Computed values

Crystal	Space group	Method	Result
HfTa5Mo4	P4/mmm	PBEsol	lowest ω$_{opt}$(Γ) (< 0 if imaginary) 36.36 cm^-1
Mn$_{2}$IrPtSn$_{2}$	P-4m2	r2SCAN+rVV10	mean atomic volume 19 A^3/atom